Simulation summary

| crystal | symmetry | system | measured | method | remark | result |
|---|---|---|---|---|---|---|
| AlAuS2 | P2/c, no. 13 | (010) slab, 7.1 Å thick film | - | DFT (r2SCAN) | - | E_vac − E_CBM 3.59 eV |
| Sc4SiTe3 | I4/mmm, no. 139 | - | - | DFT (r2SCAN) | - | near-Fermi-level density of states (DOS, window half-width ≈ 0.2 eV) 0.465 states/eV per atom |
| Al4PtSi | R-3m, no. 166 | (10-10) slab, 4.9 Å thick film | - | optB88-vdW | - | near-Fermi-level density of states (DOS, window half-width ≈ 0.2 eV) 0.226 states/eV per atom |
| CsF4InK2 | Cm, no. 8 | - | - | DFT (r2SCAN) | - | mean Cs–neighbor distance (6 nearest neighbors) 2.905 angstrom; mean K–neighbor distance (6 nearest neighbors) 2.893 angstrom |
| Hf3N4Sc2 | P-3m1, no. 164 | (10-10) slab, 8.3 Å thick film | - | PET-MAD-S 1.6 (machine-learned potential) | - | surface energy γ 2.84 J/m² |
| CuMgP | F-43m, no. 216 | (110) slab, 6.1 Å thick film | - | N12-SX | doubtful: it includes the strain energy of another functional's geometry | surface energy γ 0.84 J/m² |
| AgCrP2S6 | P2/c | - | - | r²SCAN+rVV10 | not the ground state | mean layer spacing 6.516 angstrom |
| Sr2PtZn7 | C222 | - | - | HISS | doubtful | near-Fermi-level density of states (DOS, window half-width ≈ 0.4 eV) 0.352 states/eV per atom |
| Ba4O3S | Cmce, no. 64 | - | - | hybrid DFT (HSE06) | - | alloy formation enthalpy from the P63/mmc parent compounds BaO and BaS 110.2 meV atom⁻¹ |
| Ir2LaMg4 | P42/mnm, no. 136 | - | - | DFT (r2SCAN) | - | ΔE_f -0.46 eV atom⁻¹ |
| Cl2H2MgO | Pnma, no. 62 | (001) slab, 5.6 Å thick film | - | DFT (r2SCAN) | - | E_vac − E_CBM 1.34 eV |
| CoFe3Ta2 | P63/mmc, no. 194 | - | - | MACE-MPA-0 (machine-learned potential) | - | lowest optical phonon frequency at Γ (imaginary shown as negative) 59.40 cm-1 |
| Al2GaP2Sb | Cm, no. 8 | neutral Ga_i, 54-atom supercell, elemental reference states | - | PET-MAD-S 1.6 (machine-learned potential) | - | defect formation energy 2.25 eV |
| HfPdSi2 | Pmc21, no. 26 | (010) slab, 13.9 Å thick film | - | EV93 | - | near-Fermi-level density of states (DOS, window half-width ≈ 0.2 eV) 0.600 states/eV per atom |
| Al2S3 | R-3c, no. 167 | - | Al2S3 (P61): band gap 4.1 eV | DFT (r2SCAN) | - | theoretical band gap 2.89 eV |
| ordered CaSnAs0.5P0.5 | - | slab model of the (110) surface, ~12 Å thick, outermost Ca replaced by Y | - | DFT (LDA) | - | WF 4.07 eV |
| TiPdGe | P-62m | - | - | MS2 | doubtful: the average over energy may be far from the value at the Fermi level itself, and can even change the other way | near-Fermi-level density of states (DOS, window half-width ≈ 0.4 eV) 0.595 states/eV per atom |
| Au5Sn2Sb2 | C2/m | neutral Sn-on-Sb antisite, 27-atom cell, from the pure elements | - | DFT-PBEsol | - | defect formation energy -0.38 eV |
| SrCa4Ag2 | P21/m | neutral Ag vacancy (next to 6 Ca and 3 Sr), 28-atom cell, from the pure elements | - | DFT-PBEsol | - | defect formation energy 1.01 eV |
| La8Al2Ge | C2/m | (001) surface, 13.4 Å film | - | DFT-PBEsol | - | near-Fermi-level density of states (DOS, window half-width ≈ 0.2 eV) 1.094 states/eV per atom |
| CoK2Pd2S4 | Fmmm, no. 69 | (110) slab, 7.9 Å thick film | - | hybrid DFT (HSE06) | - | total magnetic moment per atom 0.26 μB/atom |
| CSi8Sn | Cm, no. 8 | (010) slab, 3.7 Å thick film | - | HISS | - | theoretical band gap 1.45 eV |
| N4NbTi3 | Pm-3m, no. 221 | Bi_Nb, substitution level 1/4 | - | r²SCAN-L | - | near-Fermi-level density of states (DOS, window half-width ≈ 0.4 eV) 0.433 states/eV per atom |
| BrCl2OTa | C2/m, no. 12 | S_Cl (2-fold site), substitution level 1/12 | - | HSE06+D3(BJ) | - | theoretical max. energy gap near E_F 2.276 eV; theoretical occupied-unoccupied gap 2.276 eV; cell spin magnetic moment 1 Bohr magnetons; maximum site-projected spin moment 0.721 Bohr magnetons |
| CuGeS7Y3 | P63, no. 173 | - | band gap 2.12 eV (hexagonal, approximate) | hybrid DFT (HSE06) | - | theoretical max. energy gap near E_F 2.903 eV; theoretical occupied-unoccupied gap 2.903 eV |
| RuCo3 | P-3m1 | (10-10) surface, 11.1 Å film | - | mBEEF | - | total magnetic moment per atom 1.35 μB/atom |
| Bi2O6Zn | P-31m, no. 162 | - | - | DFT-PBEsol | - | lowest optical phonon frequency at Γ (imaginary shown as negative) 38.20 cm-1 |
| Cd6SSeTe4 | Cm, no. 8 | neutral V_Cd (site 5 of 6), 24 atoms per supercell | - | SCAN+rVV10 | - | theoretical max. energy gap near E_F 1.215 eV; theoretical occupied-unoccupied gap 0.000 eV |
| ordered Hf0.5Zr0.25Ti0.25N | P3m1, no. 156 | - | - | PET-OMAD-S (machine-learned potential) | - | Voigt–Reuss–Hill shear modulus 145.3 GPa; Young's modulus E in the Hill approximation 364.6 GPa; elastic constant C11 455.7 GPa; elastic constant C12 157.9 GPa; elastic constant C13 126.8 GPa; elastic constant C33 497.5 GPa |
| C2TeY4 | R-3m, no. 166 | (11-20) slab, 5.5 Å thick film | - | DFT (r2SCAN) | - | near-Fermi-level density of states (DOS, window half-width ≈ 0.2 eV) 0.598 states/eV per atom |
| CuAg6Pd5Sn4 | Fmm2 | - | - | GAM | doubtful: it includes the strain energy of another functional's geometry | ΔE_f -0.27 eV atom⁻¹ |
| orthorhombic ClO4Tl | Pnma, no. 62 | (001) slab, 7.5 Å thick film | - | HSEsol+SOC | - | ionization potential (IP) 8.50 eV |